When CaI$_{2}$ (P$\bar{3}$m1) (using the r2SCAN-rVV10 relaxed structure) is calculated with G₀W₀@PBE, the computed minimum direct band gap is 6.06 eV.

When triclinic RuP$_{4}$ is calculated with r2SCAN, the computed minimum direct band gap is 1.50 eV. As measured, RuP4 (P-1) has a band gap of 0.64 eV (h, triclinic, powder, 400 to 550 K, thermal gap, twice the resistivity activation energy, resistivity vs temperature).